Compound  Space group  Method  Remark  Energy of mixing ΔE_mix (reference states: RbHI2 and KHI2, both in space group I4/mcm) [meV/atom]
KRbH2I4  I422  DFT-HSE06  doubtful: it includes the strain energy of another functional's geometry  2.035